Computed values

Zn$_{3}$Fe$_{5}$ (Pmm2, orthorhombic)
functional: r2SCAN
DOS(E$_{F}$): 0.43 per eV per atom

Au$_{2}$Pd$_{5}$Mg$_{2}$ (C2/m, monoclinic)
functional: r2SCAN
DOS(E$_{F}$): 0.40 per eV per atom

Rh$_{12}$Y$_{2}$P$_{7}$ (P-3, trigonal)
functional: r2SCAN
DOS(E$_{F}$): 0.63 per eV per atom

Sc3HfAs4 (Cmmm)
functional: r2SCAN
DOS(E$_{F}$): 0.22 per eV per atom

GaIr$_{2}$Ba$_{2}$ (C2/c, monoclinic)
functional: r2SCAN
DOS(E$_{F}$): 0.45 per eV per atom

GdPb3 (Pm-3m)
functional: r2SCAN
DOS(E$_{F}$): 0.70 per eV per atom

Sr4Cu (Pm-3m)
functional: r2SCAN
DOS(E$_{F}$): 0.78 per eV per atom

TiSc$_{4}$As$_{5}$ (I4/m, tetragonal)
functional: r2SCAN
DOS(E$_{F}$): 0.28 per eV per atom

GaInSr (C2/m, monoclinic)
functional: r2SCAN
DOS(E$_{F}$): 0.24 per eV per atom

Fe4Ni5Pt4 (I4/m)
functional: r2SCAN
DOS(E$_{F}$): 0.48 per eV per atom

SrIr2Ga2B (P4/mmm)
functional: r2SCAN
DOS(E$_{F}$): 0.48 per eV per atom

PbCdLi$_{6}$ (R-3m, rhombohedral)
functional: r2SCAN
DOS(E$_{F}$): 0.33 per eV per atom